Computed values

Formula, Method, Remark, Energy required to break the bond at T = 0 K [eV]
reaction MoO2FCl(g) → MoO2F(g) + Cl(g), r²SCAN-D4//ωB97X-D3(BJ), not checked against measurements, 4.43